Calculated properties

* Cd<sub>3</sub>As<sub>2</sub>S<sub>8</sub> (#118): HSE06+D3 computed bandgap 3.13 eV
* Ti2CoNiSb2 (P-4m2), (201) surface, no spin: r2SCAN surface energy 1.50 J/m2
* half-Heusler ThPtSn: DD-r2SCANH with spin-orbit coupling computed bandgap 0.92 eV
* Hf<sub>13</sub>Mo<sub>3</sub>N<sub>16</sub> (#221): r2SCAN volume 11.4 Å³/atom
* Sr3Fe2O6 (R-3c), interstitial O: r2SCAN+U E<sub>bind</sub> (single O interstitial) -0.73 eV, effective volume of one added oxygen atom 12.5 Å³, M<sub>tot</sub>(host cell + one O atom) − M<sub>tot</sub>(host cell) 0.00 μB
* titanium diantimonide (TiSb<sub>2</sub>) (#140), (110) surface plane: r2SCAN electron work function 4.97 eV
* Na<sub>3</sub>TlLa<sub>3</sub>YSe<sub>8</sub> (#166): r2SCAN+rVV10 heat of formation -1.90 eV atom⁻¹
* BaIn<sub>4</sub>O<sub>7</sub> (#63): HSEsol heat of formation -1.81 eV atom⁻¹